Simulation summary

amorphous SiO2 with 4.1 OH per nm², reaction (O)2Sn(NMe2)2* + H2O → (O)2Sn(NMe2)(OH)* + HNMe2 (co-reactant's ligand exchange; following O-H* + Sn(NMe2)4 → O-Sn(NMe2)3* + HNMe2 and then O-H* + O-Sn(NMe2)3* → (O)2Sn(NMe2)2* + HNMe2; the grafted Sn is bonded to two O of the surface), 1.45 nm² cell; r²SCAN+rVV10 (remark: this method missed its lab check on barriers; one patch of a glass that a learned potential made); activation barrier (from the adsorbed state) 0.39 eV; transition-state energy (relative to the separated reactants) -0.41 eV; reverse barrier (from the adsorbed products) 1.17 eV; overall barrier (largest rise from any state to a later one, desorption included) 1.53 eV
H/Ge(110) surface, H-covered everywhere but the reaction site, reaction I* + H* → HI(g) (recombinative desorption) at two top atoms that face each other across a trough (Ge-I and Ge-H), slab model with a 1.36 nm² lateral cell; HSE06-D3(BJ)//r²SCAN+rVV10 (remark: r2SCAN+rVV10 missed its lab check on barriers; no saddle was found); activation barrier 2.85 eV
Si(100)-(2×1), with one H on each dimer atom, reaction Si-H* + InCp → Si-In* + CpH (ligand exchange on a hydrogen-ended surface), 1.18 nm² cell; rev-vdW-DF2//r²SCAN+rVV10 (remark: not checked against measurements); activation barrier (from the adsorbed state) 1.08 eV; transition-state energy (relative to the separated reactants) 0.75 eV; reverse barrier (from the adsorbed products) 0.55 eV; overall barrier (largest rise from any state to a later one, desorption included) 1.08 eV
β-phase Si$_{3}$N$_{4}$(0001) with mixed surface termination, 6.0 NH$_{2}$ plus 6.0 NH per nm², etch step (*N)2(*NH)Si(NH2) + HI(g) → (*N)2(*NH)SiI + NH3(g) (HI replacing NH2), periodic surface cell, 1.50 nm² in area; RPBE//r²SCAN+rVV10 (remark: r2SCAN+rVV10 missed its lab check on barriers; a higher saddle may lie on the way; the saddle covers only a later part of the step; the saddle may be that of another motion); activation barrier (from the adsorbed state) 1.84 eV
Si0.5Ge0.5(100)-(2×1), with one H on each dimer atom, etch step (*GeH)(*Si)2SiH + Cl2(g) → (*Si)2SiHCl + *GeHCl (Cl2 breaking the Si-Ge dimer bond), at the Si that starts bonded to H at 1.49, Si at 2.35, Si at 2.36 and Ge at 2.46 Å, whose 2.46 Å bond breaks, 1.22 nm² cell; RPBE//r²SCAN+rVV10 (remark: r2SCAN+rVV10 missed its lab check on barriers; a lower path may exist; for an etchant aimed at that atom, though a free one may go elsewhere; one random arrangement of the alloy); activation barrier (from the adsorbed state) 0.39 eV; transition-state energy (relative to the separated reactants) 0.48 eV; overall barrier (largest rise from any state to a later one) 0.48 eV